* glassy Si–B–O–N (26.1 at.% Si, 13.4 at.% B, 36.9 at.% O and 23.6 at.% N): r2SCAN+rVV10 (remark: a learned potential made the glass; the cells have voids) longitudinal acoustic velocity 7.31 km/s, shear wave speed 4.21 km/s
* glassy Al–B–Si–O–N (21.5 at.% Al, 10.2 at.% B, 7.4 at.% Si, 57.8 at.% O and 3 at.% N): r2SCAN+rVV10 (remark: a learned potential made the glass) longitudinal acoustic velocity 6.69 km/s, shear wave speed 3.79 km/s
* glassy Si–Al–B–Sr–O–N (23.6 at.% Si, 6.1 at.% Al, 5.7 at.% B, 5.3 at.% Sr, 38 at.% O and 21.4 at.% N): r2SCAN+rVV10 (remark: a learned potential made the glass) longitudinal acoustic velocity 6.97 km/s, shear wave speed 3.94 km/s
* glassy Nb$_{26.9}$Ta$_{1.7}$O$_{71.4}$: r2SCAN+rVV10 (remark: a learned potential made the glass; the cells have voids) longitudinal acoustic velocity 4.39 km/s, shear wave speed 2.38 km/s
* glassy Si–B–O–N (37.6 at.% Si, 2 at.% B, 24.8 at.% O and 35.6 at.% N): r2SCAN+rVV10 (remark: a learned potential made the glass) longitudinal acoustic velocity 8.96 km/s, shear wave speed 5.21 km/s
* amorphous Si90B10 oxynitride with 57% N: r2SCAN+rVV10 (remark: a learned potential made the glass) longitudinal acoustic velocity 8.79 km/s, shear wave speed 5.06 km/s
* glassy B–Si–O–N (18.6 at.% B, 18.6 at.% Si, 57.7 at.% O and 5 at.% N): r2SCAN+rVV10 (remark: a learned potential made the glass) longitudinal acoustic velocity 5.10 km/s, shear wave speed 2.98 km/s
* glassy B$_{22.3}$Si$_{9.2}$Ca$_{8.4}$O$_{60.2}$: r2SCAN+rVV10 (remark: a learned potential made the glass; the cells have voids) longitudinal acoustic velocity 5.38 km/s, shear wave speed 3.00 km/s
* glassy Si–B–O–N (31.7 at.% Si, 7.9 at.% B, 30.2 at.% O and 30.2 at.% N): r2SCAN+rVV10 (remark: a learned potential made the glass) longitudinal acoustic velocity 8.21 km/s, shear wave speed 4.65 km/s
* glassy Si–B–Ca–O–N (23.8 at.% Si, 10.4 at.% B, 4.2 at.% Ca, 49.9 at.% O and 11.7 at.% N): r2SCAN+rVV10 (remark: a learned potential made the glass) longitudinal acoustic velocity 6.01 km/s, shear wave speed 3.44 km/s
* glassy Si–B–Zr–O–N (27.9 at.% Si, 11.1 at.% B, 2 at.% Zr, 24.2 at.% O and 34.8 at.% N): r2SCAN+rVV10 (remark: a learned potential made the glass) longitudinal acoustic velocity 8.17 km/s, shear wave speed 4.68 km/s
* glassy B$_{22.2}$Si$_{14.8}$O$_{63}$: r2SCAN+rVV10 (remark: a learned potential made the glass) longitudinal acoustic velocity 4.48 km/s, shear wave speed 2.52 km/s
* glassy Si–Mg–B–O–N (22.2 at.% Si, 16.4 at.% Mg, 3.4 at.% B, 42.4 at.% O and 15.7 at.% N): r2SCAN+rVV10 (remark: a learned potential made the glass) longitudinal acoustic velocity 7.33 km/s, shear wave speed 4.15 km/s
* glassy Si$_{20.1}$B$_{11.1}$P$_{3.5}$O$_{65.4}$: r2SCAN+rVV10 (remark: a learned potential made the glass; the cells have voids) longitudinal acoustic velocity 5.19 km/s, shear wave speed 3.11 km/s
* glassy B$_{19.9}$Si$_{13.4}$Ca$_5$O$_{61.7}$: r2SCAN+rVV10 (remark: a learned potential made the glass; the cells have voids) longitudinal acoustic velocity 4.98 km/s, shear wave speed 2.85 km/s